ordered GaTe₀.₂₅Se₀.₇₅ (space group P3m1) was studied in PBE+D3(BJ), where its bulk modulus equals 30 GPa. Within SevenNet-l3i5 (machine-learned potential), AuBiO₃ (space group Ama2) is found to have a bulk modulus of 60 GPa. Within PET-MAD-S 1.6 (machine-learned potential), SnSi₅Ge₃C₃ (space group Pm) is found to have a bulk modulus of 105 GPa. SnMg₂SiN₄ (space group I4̄) was studied in MACE-MPA-0 (machine-learned potential), where its bulk modulus equals 140 GPa. AsPI₆ (space group R3) was studied in r2SCAN+D3(BJ), where its bulk modulus equals 8 GPa. Within SevenNet-l3i5 (machine-learned potential), scandium niobate (space group Pc) is found to have a bulk modulus of 110 GPa. Experimentally, MgSiO3 (ilmenite) has a bulk modulus of 212 GPa (isothermal). Within SevenNet-0+D3(BJ) (machine-learned potential), MgSiO3 (space group C2/m) is found to have a bulk modulus of 118 GPa. CuPtCo (space group P3m1) was studied in DFT (PBEsol), where its bulk modulus equals 222 GPa. Within r2SCAN meta-GGA, Ca4SeS3 (space group Pm-3m) is found to have a bulk modulus of 58 GPa. Within DFT (PBEsol), ZrHfSiGeO₈ (space group I4̄) is found to have a bulk modulus of 236 GPa. ZnTi₂Si (space group Pmmm) was studied in PET-MAD-S 1.6 (machine-learned potential), where its bulk modulus equals 123 GPa. Al₃Ni₂Ru (space group Cmmm) was studied in PET-OMat-S (machine-learned potential), where its bulk modulus equals 171 GPa. Within PET-OMat-S (machine-learned potential), IrCoNiCu (space group Pmm2) is found to have a bulk modulus of 188 GPa. ordered Sn₀.₅Ge₀.₂₅Si₀.₂₅ (space group P4̄m2) was studied in GFN1-xTB (tight binding), where its bulk modulus equals 66 GPa. Pd₆Pt₂SiGe₇ (space group Cm) was studied in PET-OMat-S (machine-learned potential), where its bulk modulus equals 129 GPa. CoRuTaTi (space group P4mm) was studied in DFT (PBEsol), where its bulk modulus equals 215 GPa. AlIn₄P₂As₃ (space group R3m) was studied in PET-OMat-S (machine-learned potential), where its bulk modulus equals 54 GPa. ScIn2N3 (space group Cc) was studied in MACE-MPA-0 (machine-learned potential), where its bulk modulus equals 114 GPa. Within DFT (PBEsol), Nb₂Al₂SrBa₃O₁₂ (space group I4mm) is found to have a bulk modulus of 170 GPa. Within SevenNet-0 (machine-learned potential), Al2WMo3 (space group P2/m) is found to have a bulk modulus of 197 GPa. BiSbSe₂S (space group R3m) was studied in PET-OMat-S+D3(BJ) (machine-learned potential), where its bulk modulus equals 33 GPa. WNbC₂ (space group P4/mmm) was studied in PET-MAD-S 1.6 (machine-learned potential), where its bulk modulus equals 292 GPa. Within SevenNet-0 (machine-learned potential), Ga₂InScO₆ (space group R3) is found to have a bulk modulus of 161 GPa. Within SevenNet-0 (machine-learned potential), Li2TaNbO6 (space group R-3) is found to have a bulk modulus of 126 GPa.